Computed values

We ran HSE06+D3 on BaSbSe2F (space group #14) (remark: doubtful: differences from other cells or methods may come from unequal k-meshes, smearings or other settings) and found that its harmonic mean of the directional hole effective masses is 0.873 m_0.